Computed values

crystal	case	functional	remark	result
interstitial H in amorphous In2O3 (in cells of 150 atoms)	mean across sites	HSE06 (relaxed in HSE06)	a learned potential made the glass; not checked against measurements; leaves out levels buried in the valence band, so may be too shallow; some of its traps are shallow in r2SCAN, and may ionise in a larger cell	filled Kohn–Sham defect state relative to the conduction-band bottom, charge -1, hydroxyl neighbouring two trapped electrons -0.56 eV
interstitial H in amorphous In-Hf-Zn oxide (In:Hf:Zn = 3:1:2)	mean over sites	DD-PBE0	a learned potential made the glass; not checked against measurements; leaves out levels buried in the valence band, so may be too shallow; some of its traps are shallow in r2SCAN, and may ionise in a larger cell	filled Kohn–Sham defect state relative to the conduction-band bottom, charge -1, hydroxyl neighbouring two trapped electrons -1.78 eV
O vacancy holding one H in amorphous In-Sn oxide (In:Sn = 5:1)	mean across sites	DD-PBE0	a learned potential made the glass; not checked against measurements; leaves out levels buried in the valence band, so may be too shallow; some of its traps are shallow in r2SCAN, and may ionise in a larger cell	occupied Kohn–Sham defect level relative to the CBM, q = -1 -1.13 eV
H at an interstitial site in amorphous In-Ta oxide (In:Ta = 5:1 at. ratio)	mean across sites	HISS	a learned potential made the glass; not checked against measurements; leaves out levels buried in the valence band, so may be too shallow; some of its traps are shallow in r2SCAN, and may ionise in a larger cell	filled Kohn–Sham defect state relative to the conduction-band bottom, charge -1, hydroxyl neighbouring two trapped electrons -1.42 eV